DFT results

crystal; space group; case; theory; remark; result
FeCr₂S₄; C2/m; (100) face, outermost layer Cr, subsurface 2 S; r2SCAN; -; "local magnetic moment of the topmost Cr atoms 2.69 μ_B; local magnetic moment of the topmost Fe atoms 3.43 μ_B"
SmMnSi; P4/nmm; (001) face, outermost layer Sm, subsurface Si; r2SCAN; 4f moments left out; local magnetic moment of the topmost Mn atoms 3.50 μ_B
BiMnO3; Pnma; (100) surface, ending in 2 O over Bi; r2SCAN; -; local magnetic moment of the topmost Mn atoms 3.12 μ_B
BaLaMn₂O₆; P4/mmm; (101) face, outermost layer half a plane of BaO, subsurface MnO₂; r2SCAN; -; local magnetic moment of the topmost Mn atoms 3.09 μ_B
Ba3BiRu2O9; C2/c; (001) surface, ending in half a plane of Bi over O; r2SCAN; -; local magnetic moment of the topmost Ru atoms 1.13 μ_B
Mn₂AlC; P6₃/mmc; (101̄0) face, outermost layer Al (out of Mn₂Al), subsurface 2 Mn (out of Mn₂Al) and 2 C; r2SCAN; -; local magnetic moment of the topmost Mn atoms 2.81 μ_B
SrCaNi(PO₄)₂; P1̄; (011̄) face, outermost layer 2 O, subsurface O; r2SCAN+U; -; local magnetic moment of the topmost Ni atoms 1.68 μ_B
UAs₂; P4/nmm; (001) face, outermost layer As, subsurface U; r2SCAN; -; local magnetic moment of the topmost U atoms 2.02 μ_B
EuCo2Al9; P6/mmm; (11-20) surface, ending in half a plane of Al over 2 Al and EuCo2Al3; r2SCAN; -; local magnetic moment of the topmost Eu atoms 6.91 μ_B
Zr₃Ru₄Sb; R3̄m; (0001) face, outermost layer half a plane of Sb, subsurface Ru; r2SCAN; -; local magnetic moment of the topmost Ru atoms 0.00 μ_B
C₃H₉F₆N₃O₂V₂; P222₁; (010) face, outermost layer 2 H, subsurface HC₂ (out of H₄C₂), half a plane of H, half a plane of N, half a plane of H, 2 N, 3 H (out of H₄C₂), 2 F, C and 2 F; r2SCAN+U+rVV10; -; local magnetic moment of the topmost V atoms 0.73 μ_B
ZrTiF6; R-3m; (01-12) surface, ending in F over ZrTiF4; r2SCAN+U; -; local magnetic moment of the topmost Ti atoms 1.38 μ_B
CeSb; Fm-3m; (100) surface, ending in CeSb over CeSb; r2SCAN+rVV10; -; local magnetic moment of the topmost Ce atoms 1.03 μ_B
UNi₄Sn; F4̄3m; (110) face, outermost layer half a plane of Ni, subsurface UNi₂Sn; r2SCAN; -; local magnetic moment of the topmost U atoms 1.97 μ_B
GdRhSi; Pnma; (001) face, outermost layer Gd, subsurface Si; r2SCAN; -; local magnetic moment of the topmost Gd atoms 7.23 μ_B
Gd3AlO6; Cmc21; (110) surface, ending in O over Gd, O and Al; r2SCAN; -; local magnetic moment of the topmost Gd atoms 6.77 μ_B
C12H12Cl4Cu2N6; C2/c; (001) surface, ending in H over CH, H (out of CuH), C (out of C2H), C, Cl, N, C (out of CCl), CH (out of C2H), Cu (out of CuH), C and NH2Cl; r2SCAN+rVV10; -; local magnetic moment of the topmost Cu atoms 0.57 μ_B
TiFeSi; Amm2; (010) surface, ending in Ti over Si; r2SCAN; -; local magnetic moment of the topmost Fe atoms 2.49 μ_B
Nb6MoMn; I4/mmm; (101) surface, ending in half a plane of Mn over Nb; r2SCAN; -; local magnetic moment of the topmost Mn atoms 4.03 μ_B
LaAg₂F₆; C2/m; (010) face, outermost layer LaAg₂F₆, subsurface LaAg₂F₆; r2SCAN; -; local magnetic moment of the topmost Ag atoms 0.28 μ_B
Np2Se5; P42/nmc; (101) surface, ending in half a plane of Se over NpSe; r2SCAN; -; local magnetic moment of the topmost Np atoms 3.33 μ_B
CaCr₂Al₂₀; Fd3̄m; (110) face, outermost layer half a plane of CrAl, subsurface 2 Al; r2SCAN; -; local magnetic moment of the topmost Cr atoms 3.40 μ_B
Rb₂Co₃S₄; Ibam; (112) face, outermost layer half a plane of Co, subsurface RbS; r2SCAN; -; local magnetic moment of the topmost Co atoms 2.09 μ_B
Zr₅CoSb₃; P6₃/mcm; (101̄0) face, outermost layer Sb, subsurface Zr; r2SCAN; -; local magnetic moment of the topmost Co atoms 0.91 μ_B
piemontite (Ca₂MnAl₂Si₃O₁₂(OH)); -; (101̄) face, outermost layer half a plane of Al, subsurface O; r2SCAN+U; -; local magnetic moment of the topmost Mn atoms 3.30 μ_B
Sr3PdIrO6; C2/c; (111) surface, ending in Sr over Sr and 2 O; r2SCAN; -; local magnetic moment of the topmost Ir atoms 0.45 μ_B
Sr₂Mn₃Sb₂O₂; I4/mmm; (114) face, outermost layer half a plane of Mn, subsurface SrSb; r2SCAN; -; local magnetic moment of the topmost Mn atoms 3.84 μ_B
V₂O₃; Iba2; (111) face, outermost layer 3 O, subsurface 2 O; r2SCAN+U; -; local magnetic moment of the topmost V atoms 1.50 μ_B
VAu₂; Immm; (110) face, outermost layer VAu₂, subsurface VAu₂; r2SCAN; -; local magnetic moment of the topmost V atoms 2.36 μ_B
CaCrF6; R-3; (01-12) surface, ending in F over 2 F; r2SCAN+U; -; local magnetic moment of the topmost Cr atoms 1.58 μ_B
BaSrMnSe₃; Pnma; (101) face, outermost layer Mn, subsurface 3 Se; r2SCAN+rVV10; -; local magnetic moment of the topmost Mn atoms 4.17 μ_B
Cs₂KMoF₆; Fm3̄m; (111) face, outermost layer half a plane of K, subsurface Cs; r2SCAN+U; -; local magnetic moment of the topmost Mo atoms 1.71 μ_B